r²SCAN gives the V_N + 2H defect close to the interface of Si₃N₄ on the polar faces of GaN (6.0 Å deep in GaN, interface 2, N-face (000-1) GaN/Si₃N₄) (remark: one site in one model; its depth differs with its charge; not checked against measurements) a binding energy (positive if bound) relative to 2 free H atoms (Fermi level at the VBM of GaN) of 6.71 eV and a binding energy (positive if bound) relative to 2 free H atoms (Fermi level at mid-gap of GaN) of 4.34 eV.

HSE06+D3(BJ) predicts that an O vacancy with 2 H atoms added near the interface between amorphous Al₂O₃ and monolayer MoS₂ (1.5 Å into the a-Al₂O₃ from interface 1) (remark: one site in one model; includes a wider rearrangement of the stack; a lower structure may be missing; not checked against measurements) has a binding energy (positive if bound) relative to 2 free H atoms (charge +2 before and after) of 4.56 eV and a binding energy (positive if bound) relative to 2 free H atoms (Fermi level at the CBM of monolayer MoS2) of 4.56 eV.

HISS predicts that a V_O–2H complex near the a-Al₂O₃/β-Ga₂O₃(-201) interface (0.7 Å into the a-Al₂O₃ from interface 2) (remark: one site in one model; a lower structure may be missing; the passivant doesn't stay bonded at the defect; its depth differs with its charge; not checked against measurements) has a binding energy (positive if bound) relative to 2 free H atoms (Fermi level at the VBM of β-Ga2O3) of 12.13 eV and a binding energy (positive if bound) relative to 2 free H atoms (Fermi level at mid-gap of β-Ga2O3) of 6.78 eV.

HSE06 gives an O vacancy with added 2 H near the interface of Si4O5N2 on Si(001) (0.6 Å into the amorphous Si4O5N2 from interface 1) (remark: one site in one model; not checked against measurements) a binding energy (positive if bound) relative to 2 free H atoms (charge +2 before and after) of 4.74 eV, a binding energy (positive if bound) relative to 2 free H atoms (charge +1 before and after) of 4.91 eV, a binding energy (positive if bound) relative to 2 free H atoms (charge 0 before and after) of 6.30 eV, a binding energy (positive if bound) relative to 2 free H atoms (Fermi level at the VBM of Si) of 6.30 eV, a binding energy (positive if bound) relative to 2 free H atoms (Fermi level at mid-gap of Si) of 6.30 eV and a binding energy (positive if bound) relative to 2 free H atoms (Fermi level at the CBM of Si) of 6.30 eV.

r²SCAN predicts that an O vacancy with added 2 H near the interface of amorphous Al2O3 on amorphous SiO2 (2.6 Å into the amorphous Al2O3 from interface 1) (remark: one site in one model; the passivant doesn't stay bonded at the defect; not checked against measurements) has a binding energy (positive if bound) relative to 2 free H atoms (charge +1 before and after) of 4.09 eV.

HISS gives a Si vacancy with added 2 H near the interface of SiO2 on Si(001) (model 2) (2.7 Å into the Si from interface 1) (remark: one site in one model; includes a wider rearrangement of the stack; not checked against measurements) a binding energy (positive if bound) relative to 2 free H atoms (charge 0 before and after) of 6.32 eV, a binding energy (positive if bound) relative to 2 free H atoms (Fermi level at the VBM of Si) of 5.92 eV, a binding energy (positive if bound) relative to 2 free H atoms (Fermi level at mid-gap of Si) of 6.32 eV and a binding energy (positive if bound) relative to 2 free H atoms (Fermi level at the CBM of Si) of 5.71 eV.

HSE06 predicts that V_O with 2 added H near the a-SiO₂/a-InGaZnO₄ interface (2.2 Å into the a-InGaZnO₄ from interface 2) (remark: one site in one model; the defect moves or rebonds away from this site; an unsure charge correction; a lower structure may be missing; the passivant doesn't stay bonded at the defect; includes a wider rearrangement of the stack; not checked against measurements) has a binding energy (positive if bound) relative to 2 free H atoms (charge +2 before and after) of 5.11 eV.

r²SCAN predicts that an O vacancy with added 2 H near the interface of amorphous La2O3 on amorphous SiO2 (0.5 Å into the amorphous La2O3 from interface 1) (remark: one site in one model; its depth differs with its charge; not checked against measurements) has a binding energy (positive if bound) relative to 2 free H atoms (charge 0 before and after) of 5.32 eV and a binding energy (positive if bound) relative to 2 free H atoms (Fermi level at the CBM of amorphous La2O3) of 5.32 eV.

HSE06 predicts that (V_O + 2H) near the interface of 4H-SiC(11-20) with overlying SiO₂ (0.6 Å into the a-SiO₂ from interface 1) (remark: one site in one model; a nearby site is lower; a lower state of another sort isn't counted; not checked against measurements) has a binding energy (positive if bound) relative to 2 free H atoms (charge +2 before and after) of 6.31 eV.